Within rev-vdW-DF2 with HSE06 band edges, a F dopant on a Ge site in ordered Ge0.25Si0.75 (space group #115) (ordered compound, μ_i set to the pure elements) (remark: not checked against measurements) is found to have a formation energy with Fermi level in mid gap of -0.57 eV and a most stable charge with Fermi level in mid gap of 0.00 e.
the reaction Cu(acac)2* → Cu(CH3C(O)CHC(CH2)O)(acac)* + H* on Al-terminated θ-CuAl2(001) precovered with 21.9 Cu per nm² (1.83 nm² cell, acac: acetylacetonate) was studied in optB88-vdW//rev-vdW-DF2 (remark: the same calculation in rev-vdW-DF2 missed its lab check on clean surfaces' barriers; the surface itself rearranges; the layer rearranges into a lower form than its reference; an adsorbed state may be short-lived; it may split as it lands; counts from the reactant's rearranged layer; the top may be too high, as its layer is in a higher form than the reactant's; the layer is metastable), where its activation barrier from the adsorbed reactant equals 0.98 eV.
A surface Hf atom (bonded to 6 O, and to N of the adsorbate; 1.5 Å below the adsorbate-free surface's top heavy atom) beside intact adsorbed SiH(NMe2)3 on hydroxylated monoclinic HfO2 (-111) facet with 2.3 terminal OH and 2.3 μ-OH groups per nm² (coverage = 0.76/nm2) was studied in r2SCAN on r2SCAN+rVV10 geometries, where its Bader charge of Hf (ground state) equals 2.66 e and its Bader charge of Hf (with the core hole, counting its charge) equals 2.78 e.
A Ga atom (bonded to 4 O; 3.34 Å from the defect) at interstitial H (charge +1; as a hydroxyl; nearest metals In at 2.5 Å, In at 2.5 Å, Zn at 2.6 Å, In at 2.7 Å and In at 2.7 Å) in amorphous InGaZnO4 of low density (4.75 g/cm³) was studied in LAK on r2SCAN geometries (remark: such values missed their lab check; a learned potential made the glass), where its quadrupole coupling C_Q of ⁷¹Ga equals -10.4 MHz.